crystal  symmetry  system  functional  remark  emission width at 300 K (electron capture at charge -1) [eV]
ordered Sr₀.₅Ca₀.₅CO₃  Pmc2₁, No. 26  vacant calcium site (Vac(Ca))  r²SCAN with HSE06 band edges  further charges may be stable  0.76